Calculated properties

| crystal | space group | case | functional | magnetic moment per atom [μB per atom] |
|---|---|---|---|---|
| MnFe6Ge6 | P6/mmm | +2% uniaxial strain along [11-20] | PBEsol | 0.92 |
| Fe5PtCoNi3 | P4mm | - | r2SCAN | 1.92 |
| Mo2InGaO8 | Imm2 | at 5 GPa | LAK | 0.17 |
| BaLaMn2S5 | P4/mmm | +1.5% biaxial strain in the (001) plane, other dimensions held | PBEsol | 0.97 |